Computed values

PW6B95-D3(BJ)//ωB97X-D3(BJ) gives the product complex of the gas-phase reaction Hf(CH3O)(MeCp)2(CH3) + C6H5OH → Hf(OC6H5)(MeCp)2(CH3) + CH3OH (singlet; second reactant: a molecular model of a phenolic hydroxyl; surface modeled: an oxidised carbon mask, or a resist) (remark: not checked against measurements) a ΔH_298 with respect to the isolated reactants of -42.7 kJ mol⁻¹. rev-vdW-DF2 predicts that crystalline Co(C5H5)2 (molecular solid in P21/c, primitive cell of 2 formula units, assumed to pack like the corresponding iron compound) (remark: this method missed its lab check on differences between like compounds; melting and decomposition are ignored; this method overstates metal-organics' vapor pressures, on average over tenfold; the crystal's vibrations may need more k-points; this functional's sublimation energies depend on the pseudopotentials) has a common logarithm of the equilibrium vapor pressure in Pa at 0 °C of -0.3, a common logarithm of the equilibrium vapor pressure in Pa at 25 °C of 0.9, a common logarithm of the equilibrium vapor pressure in Pa at 50 °C of 2.0, a common logarithm of the equilibrium vapor pressure in Pa at 100 °C of 3.6 and a subl. temp. (VP = 1 mmHg) of 327 K. ωB97M-V//ωB97X-D3(BJ) gives gaseous MoF3Cl2 (name: dichlorotrifluoromolybdenum) a Mo 4d component of the MO emptied upon vertical ionization of 57 %, a Cl 3p component of the MO emptied upon vertical ionization of 27 %, a F 2p component of the MO emptied upon vertical ionization of 11 %, a share of the vertical-ionization hole orbital not accounted for by the isolated atoms' occupied shells of 4 % and an RMS radius of the orbital vacated by vertical ionization of 1.6 Å. RPBE//rev-vdW-DF2 predicts that the reaction cyclo[CH(SiCl)CHCHCHCH]* → cyclo[CH(Si)CHCHCHCH]* + Cl* on Ru/Si-terminated CsCl-type RuSi(110) has an activation energy (Ea) relative to the adsorbed reactant state of 1.12 eV.